crystal & symmetry & system & method & remark & result \\
\hline
added La atom in a-La$_2$O$_3$ & - & ε$_F$ = E$_g$/2, referenced to the VBM & DD-PBE0 on r2SCAN geometries & not checked against measurements; a learned potential made the glass & equilibrium charge state 3 e \\
tetragonal (P42/nmc) phase of ZrO$_2$ doped with Yb on 12.5% of cation sites, with 3.12% of the O sites vacant for charge compensation & - & relaxed lattice parameters and positions (zero stress), one Zr$_{28}$Yb$_4$O$_{62}$ SQS, no configurational averaging & r2SCAN+rVV10 & not checked against measurements & one third of the trace of the optical dielectric tensor 4.96 \\
clean Co(0001) surface & - & etch step ClF3(g) → Cl (on 3 Co) + 3 F (each on 3 Co) (ClF3 breaking its Cl-F bond), A = 0.84 nm² per surface cell & r2SCAN+rVV10 & not checked against measurements & E(product) − E(separated reactants) -10.84 eV \\
a-InGaZnO$_4$ (cooled at 3 K/ps) with interstitial F & - & site where it relaxes to a fluoride ion in the -1 charge state, F coordinated to Zn (1.89 Å) and Ga (2.09 Å), Fermi level at the CBM, relative to ½F$_2$ & DD-PBE0 & a learned potential made the glass; not checked against measurements; one site in one model; includes a lasting rearrangement of the glass & formation energy in charge state -1 -3.15 eV \\
H$_3$PO$_4$-mediated Si–O bond hydrolysis in Si(OH)$_3$–OSiF$_3$ (SiO$_2$ cluster model) in water & - & associative alternative to the lowest reaction path identified, at 1 M etchant with 3 more explicit waters & r2SCAN-D4/SMD//B3LYP-D4 & this method missed its lab check & Δ‡G at 25 °C (greatest increase from the reactants or any preceding local minimum) 69.1 kJ/mol \\
the aqueous reaction HCl + Y(OH)2(OY(OH)2(H2O))(H2O) → YCl(OH)2(H2O) + Y(OH)3(H2O) & - & undissociated molecules at 1 mol/L in pure water, no explicit solvent & PBE0-D3(BJ)/SMD//B3LYP-D4 & checked against only a few measurements & ΔG at 25 °C -40.0 kJ/mol \\
tantalum & Im$\bar{3}$m & substitutional vanadium impurity & DFT (r2SCAN) & it's magnetic in only some functionals & relaxation volume in a 216-site supercell -3.4 Å^3; distance from the point-defect atom to the closest tantalum atom 2.82 Å; Bader charge on the V point-defect atom 0.41 e; local magnetic moment of the V defect atom, positive when parallel to the cell's total moment 1.44 μ_B \\
amorphous Ta2O5 with 4.7 OH per nm² & - & reaction O-H* + Ru(EtCp)2 → O-Ru(EtCp)* + EtCpH (Ru(EtCp)2 = bis(ethylcyclopentadienyl)ruthenium) at a full inhibitor layer of trimethoxy(propyl)silane (bound by Si(nPr)(OMe)3 + H* → SiC5H13O2* + CH4O; 1.6 per nm²), 1.27 nm² cell, gas at 10 Pa & transition-state theory on rev-vdW-DF2//r2SCAN+rVV10 & not checked against measurements; an unconfirmed saddle; one patch of a glass that a learned potential made; the slab has a lower form; with estimated vibrations & Arrhenius activation energy E$_a$ with the adsorbed state as initial state, T = 250 °C 1.83 eV; log10[k(250 °C)/s⁻¹] for the adsorbed precursor state reacting -4.8; log10 of the reactive uptake coefficient at 250 °C -16.3 \\
F at an interstitial site in amorphous In-Ga-Zn oxide (In:Ga:Zn = 1:3:2 at. ratio) & - & fluoride site at q = -1, F–Zn bond lengths 1.97, 2.03 and 2.15 Å, E$_F$ at the CBM, referenced to ½F$_2$ & HISS & a learned potential made the glass; not checked against measurements; one site in one model & formation energy in charge state -1 -3.74 eV \\
wurtzite Ga$_{0.75}$Sc$_{0.25}$N with charge-compensating vacancies on 2.08% of cation sites and 2.08% of N sites & - & unstressed single-domain crystal, disorder represented by a single Ga$_{35}$Sc$_{12}$N$_{47}$ quasirandom cell & DFT (PBEsol) & not checked against measurements & elastic modulus C11 257 GPa; elastic modulus C12 122 GPa; elastic modulus C13 99 GPa; elastic modulus C33 240 GPa; elastic modulus C44 67 GPa \\
methylated amorphous SiO2 (a model of SiOCH), with 2.8 Si-CH3 and 1.4 OH per nm² & - & reaction O-H* + MoCl5 → O-MoCl4* + HCl, 1.45 nm² cell & r2SCAN+rVV10 & one patch of a glass that a learned potential made; the slab may have a lower form & d$_{TS}$(H–Cl) of the bond formed in the reaction 1.47 Å; d$_{TS}$(Mo–O) of the bond formed in the reaction 1.99 Å; O–H separation at the saddle point for the bond that breaks 1.30 Å; Mo–Cl separation at the saddle point for the bond that breaks 2.67 Å; lower bound on the saddle-point imaginary frequency 706 cm-1; zero-point correction to the activation energy measured from the separated reactants -0.12 eV \\
the gas-phase reaction Zr(NMe2)(OMe)3 → ZrH(OMe)3 + MeN=CH2 & - & - & transition-state theory on ωB97M-V//PBE0-D3(BJ) & not checked against measurements; the saddle lies below the separated products & log10[k∞(200 °C)/s⁻¹] -6.3; log10[k∞(300 °C)/s⁻¹] -2.9; log10[k∞(400 °C)/s⁻¹] -0.6 \\
bare Ru(0001) versus amorphous SiO2 with 4.1 OH per nm² & - & initial uptake of tricarbonyl(trimethylenemethane)ruthenium after the inhibitor butylamine (100 Pa; a full layer wherever it stays), precursor at 10 Pa & transition-state theory on rev-vdW-DF2//r2SCAN+rVV10 (no better than guessing on published processes) & this method missed its lab check on sticking probabilities; first steps on ideal surfaces, not a film's selectivity; one patch of a glass that a learned potential made; the reference surface relaxed to a lower form; the slab has a lower form; this approach missed its lab check on selectivity; uptake on Ru(0001) is rough & log10[uptake rate on Ru(0001) / uptake rate on SiO$_2$] at 150 °C 4.1 \\
θ-TaN & P-6m2 & H on N's site & DFT (PBEsol) & not checked against measurements & relaxation volume 1.1 Å^3; slope of the defect formation energy versus biaxial strain in the (001) plane (tensile positive) -57 meV/%; strain sensitivity of the defect formation energy under [100] uniaxial tensile stress, signed minimum over orientations -55 meV/%; dE_f/dε for uniaxial stress ∥ [100] (ε > 0 in tension, max. over orientations) 49 meV/% \\
W$_3$NiB$_3$ & Cmcm & relaxed using the r2SCAN functional, a the shortest axis and c the longest & PBEsol + Boltzmann transport with a constant mean free path & not checked against measurements & orbital magnetoresistance with the field perpendicular to the current (three-axis average, field × mean free path = 100 T nm) 1.6 %; orbital magnetoresistance with the field perpendicular to the current (three-axis average, field × mean free path = 1000 T nm) 38 %; three-axis-averaged longitudinal orbital magnetoresistance at Bλ = 100 T·nm 0.69 %; three-axis-averaged longitudinal orbital magnetoresistance at Bλ = 1000 T·nm 15 % \\
TiSi & Pnma & free-standing 0.76 nm diameter [100] nanowire, 20 atoms per repeat, as Ti10Si10 & DFT (r2SCAN) & - & proportion of bulk bonds up to 3.08 Å long missing from the unrelaxed as-cut structure 32 %; proportion of under-coordinated atoms in the unrelaxed, as-cut geometry 80 % \\
NaAuIn$_2$ & Cmcm & r²SCAN meta-GGA geometry, axes labelled b, c, a from longest to shortest & LAK & - & specific Sharvin conductance, (001) plane 0.456 ×10¹⁵ S/m²; specific Sharvin conductance, (100) plane 0.448 ×10¹⁵ S/m²; specific Sharvin conductance, (010) plane 0.290 ×10¹⁵ S/m²; specific Sharvin conductance, (110) plane 0.425 ×10¹⁵ S/m²; specific Sharvin conductance, (101) plane 0.433 ×10¹⁵ S/m²; specific Sharvin conductance, (011) plane 0.401 ×10¹⁵ S/m² \\
germanium & Fd$\bar{3}$m & substitutional C on the Ge site at the 30° Shockley partial dislocation, Burgers vector 1/6⟨112⟩, line along ⟨110⟩, glide plane (111), core structure: glide set, with its core atoms paired along the line, one defect per 16.1 Å of line & HSE06 on r2SCAN geometries & the same calculation in r2SCAN missed its lab check in Si; an electronic state is unsure & segregation energy to the dislocation for charge state 0, sign chosen so that positive means attraction 0.60 eV \\
Sc-doped wurtzite GaN with Sc on 25% of cation sites & - & (0001)-oriented film at +2% biaxial strain, single Ga$_{36}$Sc$_{12}$N$_{48}$ special quasirandom structure, monodomain & DFT (LDA) & not checked against measurements & piezoelectric constant e$_{33}$ 2.20 C/m2; piezoelectric constant e$_{31}$ -0.44 C/m2; piezoelectric constant e$_{15}$ -0.19 C/m2; e$_{31}$,f -1.57 C/m2 \\
atomic N adsorbate on the NiAl (110) facet terminated by both Al and Ni & - & 1.4 N atoms per nm², energetically preferred site & BEEF-vdW on rescaled rev-vdW-DF2 geometries & the same calculation in rev-vdW-DF2 missed its lab check on pure metals & N adsorbate formation energy relative to NH$_3$(g) less 3/2 H$_2$(g) (negative means exothermic) 0.75 eV \\
intermediate that forms as HCl cleaves the Zr–O bond of an aqueous ZrF$_3$-OZr(OH)$_3$ cluster representing ZrO$_2$ & - & 3 further explicit waters, etchant at 1 mol/L, its parts already together, a path on which the metal first binds the new group; at this point: with the bond whole and a new group other than water on the metal & B3LYP-D4/C-PCM & - & distance between the central Zr and the leaving O 2.128 Å; Zr–Cl bond distance (new bond) 2.502 Å; angle between the newly formed bond and the leaving-group bond 166 deg \\
gaseous NbF5(PH3) & - & name: pentafluoro(phosphine)niobium & ωB97X-D3(BJ) & - & vibrational zero-point energy 1.057 eV \\
clean RuAl(110) surface & - & surface Ru atom (bonded to 2 H, 6 Al and 4 Ru, and to B of the adsorbate; 0.2 Å above the adsorbate-free surface's top heavy atom) beside reacted B2H6 (split into B2H4 (on Ru) and 2 × H (on Ru)), at a coverage of 1.00/nm² & RPBE ΔSCF on r2SCAN+rVV10 geometries & its lab check passed, but had no case like this; its calibration, in a metal, may not carry over; other products may be lower & Ru 3d5/2 binding energy (referenced to the Fermi level, calibrated to one measured line) 279.47 eV \\
regular Zn–O bond near the interface between amorphous InGaZnO$_4$ and amorphous SiO$_2$ on top of it & - & 0.6 Å into the amorphous SiO2 from interface 1, total charge 0, reaction: Zn-O + H2O → Zn-OH + H-O & RPBE & one path at one site in one model; the bonds that change differ from those named; not checked against measurements & initial-state energy relative to the isolated neutral site and gas-phase H$_2$O 0.08 eV; transition-state energy, E$_{TS}$, with the bare neutral site and H$_2$O in the gas phase as the energy zero 2.62 eV; E$_{FS}$ − E(site⁰) − E(H$_2$O, gas) 2.43 eV \\